Q: What does DFT (PBEsol) give for the (11-20) surface plane of ZrNbAlC (P-6m2) (film 6.3 angstroms in thickness)?
A: The vacuum work function is 3.23 eV.

Task: estimate the HSE06 hybrid DFT result for the (001) surface plane of SrAgBi (P4/nmm) (film 22.5 angstroms in thickness).
Answer: vacuum work function 2.58 eV

Task: estimate the DFT (PBEsol) result for the (001) surface plane of K2IrCl2Br4 (C2/m) (film 11.7 angstroms in thickness).
Answer: vacuum work function 5.80 eV

Q: What does HSE06 hybrid DFT give for the (001) surface plane of HfCoSi (Pnma) (film 14.0 angstroms in thickness)?
A: The vacuum work function is 3.55 eV.

Task: estimate the DFT (PBEsol) result for the (100) surface plane of BaNiSi (P4/nmm) (film 12.0 angstroms in thickness).
Answer: vacuum work function 2.82 eV

Q: What does OFR2 give for the (100) surface of Ca2Cu2Sn (C2/c) (14.1 Å film)?
A: The vacuum work function is 2.52 eV.

Q: What does r2SCAN meta-GGA give for a film with its surfaces parallel to the (001) planes of Mg2Pd4Sn3 (t_film ≈ 9 Å, surface ∥ parent {0001}_hex)?
A: The vacuum work function is 4.80 eV.

Q: What does DFT (PBEsol) give for the (010) surface plane of SrAgAl2Si (Imm2) (film 10.9 angstroms in thickness)?
A: The vacuum work function is 3.67 eV.

Q: What does r2SCAN meta-GGA give for the (100) surface of La4InTe3 (I4/mmm) (16.0 Å film)?
A: The vacuum work function is 3.06 eV.

Task: estimate the r²SCAN+SOC result for the (001) surface of MoAl (Fd-3m) (6.2 Å film).
Answer: vacuum work function 3.96 eV

Task: estimate the r2SCAN meta-GGA result for a (100) film of LaCoNiP2 (about 8 Å thick, with Sc for the outermost La).
Answer: vacuum work function 4.60 eV

Q: What does HSE06 hybrid DFT give for the (101) surface of AgCu4 (P4/nmm) (10.7 Å film)?
A: The vacuum work function is 4.27 eV.

Task: estimate the HSE06 hybrid DFT result for a film with its surfaces parallel to the (11-20) planes of AuBi2As (≈10-Å-thick layer, indices in the ordered crystal's lattice basis).
Answer: vacuum work function 4.39 eV

Q: What does PBEsol+SOC give for the (100) surface plane of BaPt2Al2 (P4/nmm) (film 4.4 angstroms in thickness)?
A: The vacuum work function is 3.12 eV.

Task: estimate the HSE06 hybrid DFT result for a P dopant on a Se site (site 2 of 9) in a sheet of HfSn4SSe9 (1/18 substitution) (remark: doubtful).
Answer: vacuum work function 6.20 eV

Task: estimate the r²SCAN+rVV10 result for the (11-20) surface plane of BaSrCuGe (R3m) (film 6.5 angstroms in thickness).
Answer: vacuum work function 2.67 eV

Q: What does DFT (PBEsol) give for the (010) surface of La2AgSi2 (C2/m) (4.4 Å film)?
A: The vacuum work function is 2.64 eV.

Task: estimate the DFT (PBEsol) result for the (101) surface plane of Pd5Cu4 (I4/mmm) (film 10.1 angstroms in thickness).
Answer: vacuum work function 4.97 eV

Task: estimate the r2SCAN meta-GGA result for the (110) surface plane of In8Sn (I4/mmm) (film 13.6 angstroms in thickness).
Answer: vacuum work function 4.10 eV

Q: What does HSE12 give for the (101) surface plane of Ta4GaB (P4/mcc) (film 9.6 angstroms in thickness)?
A: The vacuum work function is 3.78 eV.

Q: What does HSE06 hybrid DFT give for a film with its surfaces parallel to the (10-10) planes of ScCoGe (thickness: approx. 11 Å, indexing: ordered cell, substitution: Hf for outermost Sc) (remark: doubtful)?
A: The vacuum work function is 4.06 eV.

Q: What does AM05 give for the (110) surface plane of Pt4AuCu (P4/mmm) (film 3.9 angstroms in thickness)?
A: The vacuum work function is 5.50 eV.

Task: estimate the r2SCAN meta-GGA result for the (110) surface plane of RuPt5Pd4 (P4/mmm) (film 7.7 angstroms in thickness).
Answer: vacuum work function 5.32 eV

Q: What does MGGAC give for the (11-20) surface of TaWCN (P-6m2) (7.3 Å film)?
A: The vacuum work function is 4.74 eV.

Task: estimate the N12 result for the (101) surface plane of CuHfP2 (P4/nmm) (film 9.9 angstroms in thickness).
Answer: vacuum work function 4.74 eV

Task: estimate the HSE03 result for the (110) surface of BaPt2Sb2 (C2/m) (9.5 Å film).
Answer: vacuum work function 3.83 eV

Task: estimate the HSE06 hybrid DFT result for the (010) surface plane of Ca2Pd2Ga (C2/c) (film 5.6 angstroms in thickness).
Answer: vacuum work function 3.14 eV

Q: What does HSE06 hybrid DFT give for a film with its surfaces parallel to the (001) planes of LaAuIn (thickness: approx. 12 Å, indexing: ordered cell, substitution: Sr for outermost La)?
A: The vacuum work function is 2.72 eV.

Q: What does r²SCAN+rVV10+SOC give for the (0001) surface plane of IrPt3Sb8 (R-3) (film 3.7 angstroms in thickness)?
A: The vacuum work function is 4.61 eV.

Q: What does DFT-LDA give for a film with its surfaces parallel to the (001) planes of La3Y2Au3 (thickness: approx. 11 Å, indexing: ordered cell, substitution: Sc for outermost Y)?
A: The vacuum work function is 3.11 eV.

Task: estimate the HSE06 hybrid DFT result for the (010) surface plane of ZrCoSi (Pnma) (film 5.7 angstroms in thickness).
Answer: vacuum work function 4.24 eV

Q: What does HSEsol give for a film with its surfaces parallel to the (100) planes of MnCo4Ni4 (≈11-Å-thick layer, indices in the ordered crystal's lattice basis)?
A: The vacuum work function is 3.97 eV.